Computed values

Calculations on C in Si(001) at −1% strain under P at Δμ = −0.22 eV with r2SCAN yield a surface free energy of 0.925 J m⁻², a clearing chemical potential of -0.748 eV, an avg. surface stress of 2.99 N/m and a chemical-potential margin to the nearest phase boundary of 0.45 eV.